First-principles data

| compound | space group | case | functional | result |
|---|---|---|---|---|
| M'-type yttrium tantalate | - | ε_biax = -0.75% in the (001) plane | MACE-MPA-0 (machine-learned potential) | strain energy per atom 0.955 meV atom⁻¹; average in-plane normal stress (+ tensile, − compressive) -1.654 GPa |
| hexagonal close-packed osmium | - | uniaxial [11-20] strain of +2%, laterally clamped | PET-OMat-S (machine-learned potential) | strain energy per atom 11.20 meV atom⁻¹; axial stress under uniaxial loading (tensile positive) 12.10 GPa |
| NiRuSi2 | P21 | (001)-plane biaxial strain: -3.6%, cell clamped out of plane | PET-OMat-S+D3(BJ) (machine-learned potential) | strain energy per atom 57.57 meV atom⁻¹; average in-plane normal stress (+ tensile, − compressive) -24.05 GPa |
| lead titanate (PbTiO3) | P4mm | ε_biax = +3.6% in the (100) plane | LDA | strain energy per atom 16.39 meV atom⁻¹; average in-plane normal stress (+ tensile, − compressive) 5.736 GPa |